{"compound": "Pb3P6O6N8", "space_group": "P-3, No. 147", "method": "r²SCAN", "VB1–VB2 splitting [eV]": 0.51}
{"compound": "ScPtAl", "space_group": "Pnma, No. 62", "method": "r²SCAN", "density of states at the Fermi level with spin-orbit coupling [per eV per atom]": 0.43, "E_coh with spin-orbit coupling [eV atom⁻¹]": 5.48}
{"compound": "Sr4YSe5", "space_group": "I4/m, No. 87", "method": "r²SCAN+rVV10", "second-order elastic constant C11 [GPa]": 118, "second-order elastic constant C12 [GPa]": 27.1, "second-order elastic constant C13 [GPa]": 14.8, "second-order elastic constant C33 [GPa]": 132, "second-order elastic constant C44 [GPa]": 23.8, "second-order elastic constant C66 [GPa]": 36.7}
{"compound": "Ba8Fe8O21", "space_group": "P1, No. 1", "method": "r²SCAN+U", "d ln μ/d ln V of the magnetic moment μ": 0.13, "bulk modulus (K) [GPa]": 100}